DFT results

## HfCo3B in Pm-3m, No. 221
r2SCAN results
solar energy absorption of an opaque layer: 48 %
T_lum (film thickness 10 nm): 20 %
average imaginary part of the interband relative permittivity (800–2500 nm): 31

## BaNiZrS3 in Cmcm, No. 63
r2SCAN results
solar energy absorption of an opaque layer: 64 %
T_lum (film thickness 10 nm): 40 %
hyperbolic spectral bandwidth Δ(ħω): 0.00 eV
average imaginary part of the interband relative permittivity (800–2500 nm): 5.4

## HgSe in Pm-3n, No. 223
r²SCAN+rVV10 results
solar energy absorption of an opaque layer: 74 %
T_lum (film thickness 10 nm): 63 %
average imaginary part of the interband relative permittivity (800–2500 nm): 4.0

## HfZrN2 in P6_3/mmc, No. 194
r2SCAN results
solar energy absorption of an opaque layer: 43 %
T_lum (film thickness 10 nm): 20 %
hyperbolic spectral bandwidth Δ(ħω): 0.00 eV
average imaginary part of the interband relative permittivity (800–2500 nm): 24